First-principles data

According to PBEsol, ordered InGa0.5Al0.5O3 [P-6m2] (biaxial ε∥ = -0.5%, (0001) plane) has a lattice constant a of 3.277 Å, a lattice constant c of 12.04 Å, a density of 6.264 g cm⁻³, an average nearest-neighbor distance of 1.962 Å, a shortest In–X distance (X in the first shell) of 2.179 Å and a maximum distance from In to its first-shell neighbors of 2.180 Å.

At the PBEsol level, A15 V3Ge [Pm-3n] (-4.5% equibiaxial strain in (001), other strain components zero) shows an electronic density of states near the Fermi level (within about 0.2 eV) of 1.158 states/eV per atom, an energy difference ΔE with respect to the unstrained lattice of 80.73 meV per atom and an average in-plane stress (tensile positive) of -25.40 GPa.

According to rev-vdW-DF2, ordered W0.5Mo0.5Te2 [P-6m2] (shear strain of +1.2% between the [1-100] and [0001] directions) (remark: doubtful) has a conduction-band effective mass of 0.46 m_e.

According to PBEsol, GeTeO4 [Cmmm] has a conduction-band effective mass of 0.83 m_e.

According to PET-MAD-S 1.6 (machine-learned potential), PbGe3Si2N8 [C2] has an incompressibility of 202 GPa.

At the PBE level, ordered Ta0.5Nb0.5C [P4/mmm] (in the unit cell of TaNbN2) shows an average nearest-neighbor distance of 2.207 Å and an average C-site bond length (6 nearest neighbors) of 2.208 Å.

According to PBE+U, Cs2Ag3CrO4 [Ibam] has a lattice constant a of 5.821 Å, a unit-cell edge length b of 11.61 Å and a lattice constant c of 12.87 Å.

According to PBEsol, ScAlN2 [P3m1] has a computed band gap of 3.25 eV.

According to PET-OMat-S (machine-learned potential), Li3V3NbO8 [C2/m] (-1.5% biaxial strain in the (001) plane) has an energy difference ΔE with respect to the unstrained lattice of 3.772 meV per atom and an average in-plane stress (tensile positive) of -3.807 GPa.

At the HSE06@PBE level, ordered Hf0.5Zr0.5S2 [I-4m2] shows a computed minimum direct energy gap of 1.986 eV.

According to PBE, τ-AlMn has a lowest zone-centre optic mode frequency (negative when imaginary) of 282.6 1/cm.

At the rev-vdW-DF2 level, ordered GeS0.5Se0.25Te0.25 [Pm] (biaxial ε∥ = +1%, (001) plane) shows a V/N of 24.0 Å^3/atom.

According to PET-OMat-S+D3(BJ) (machine-learned potential), SbI3 [P6_3] (remark: without LO-TO splitting) has an ω_max(Γ) of 156 1/cm. In the lab, SbI3 (R-3) shows a highest zone-centre phonon of 177 cm⁻¹ (powder, Au mode, dispersed in Nujol, infrared absorption).

At the revTPSS level, SiGe [I-4m2] shows a computed band gap of 0.00 eV. When Si0.5Ge0.5 (alloy, amorphous) is measured, the optical gap is 1.45 eV (film, hydrogenated a-Si,Ge:H, about 50 at.% Ge, glow discharge, Tauc plot).

According to GFN1-xTB (tight binding), 1T-TiSe2 [P-3m1] (at p = 6 GPa) (remark: doubtful: it relaxed to a cell whose proportions differ from the given one's by over 8%) has a lowest zone-centre optic mode frequency (negative when imaginary) of 139.6 1/cm.

At the PBE level, MoZr2N3 [P-3m1] shows a density of 7.752 g cm⁻³, an average nearest-neighbor distance of 2.240 Å, a lattice constant a of 3.220 Å, a lattice constant c of 7.642 Å and an average Mo-site bond length (6 nearest neighbors) of 2.217 Å.

According to PBE, KSnPBr2 [P-6m2] has a V/N of 33.6 Å^3/atom.

At the PBEsol+U level, Hf2TiGeO8 [Cm] (remark: doubtful) shows a conduction-band effective mass of 5.74 m_e.

At the PBE level, Zr10Al6O [P-31m] (-1.2% biaxial strain in the (11-20) plane) shows a V/N of 19.1 Å^3/atom.

According to PBEsol, AgCuMn2Sb2 [P-4m2] (biaxial ε∥ = +1.5%, (001) plane) has a lattice strain Δd/d0 of the (001) planes of -1.369 %.

At the PBE level, ordered Sn0.5Si0.5O2 [P6_3] (biaxial ε∥ = -3%, (0001) plane) shows an energy difference ΔE with respect to the unstrained lattice of 6.257 meV per atom and an average in-plane stress (tensile positive) of -1.635 GPa.

According to r²SCAN, Zn6SeTe5 [P3m1] ([1-100] axis strained uniaxially by +1%) has a hole effective mass (harmonic mean over directions) of 0.287 m_e.

According to PBE, CoNi2GeAl2 [P4mm] ([110] axis strained uniaxially by +2.4%) has a V/N of 12.3 Å^3/atom.

At the HSEsol level, BiSb3Se4Te2 [Pm] (biaxial ε∥ = +1.5%, (001) plane) shows a computed minimum direct energy gap of 0.490 eV.

According to PBE0@PBE, cubic Rb2SnBr6 (biaxial ε∥ = +3%, (110) plane) has a computed band gap of 3.01 eV.

According to PBE, Ge2Sc2S2Te3 [Cm] has a conduction-band effective mass of 0.59 m_e.

At the PBE level, NiCo3Si8 [Cmmm] (biaxial ε∥ = +0.8%, (010) plane) shows a V/N of 13.0 Å^3/atom.

According to MS2, LiAg3Pd2H4 [Amm2] (+2% [100] uniaxial strain, lateral dimensions fixed) has an electronic density of states near the Fermi level (within about 0.2 eV) of 0.125 states/eV per atom.

At the GFN1-xTB (tight binding) level, GaAl2P3 [Imm2] shows a V/N of 21.8 Å^3/atom.

According to GLLB-SC, ordered Sn0.25Si0.75O2 [C2/m] (biaxial ε∥ = +0.5%, (100) plane) has a conduction-band effective mass of 0.43 m_e.

At the PBE level, Co2InGe6 [P4/mbm] shows a net magnetic moment μ of 0.00 μB per atom.

At the PBEsol level, ordered Ge0.5SiSn0.5C [Cm] (+1.5% [010] uniaxial strain, lateral dimensions fixed) shows an electronic density of states near the Fermi level (within about 0.2 eV) of 0.099 states/eV per atom, an energy difference ΔE with respect to the unstrained lattice of 1.898 meV per atom and an applied uniaxial stress (σ > 0 for tension) of 2.859 GPa.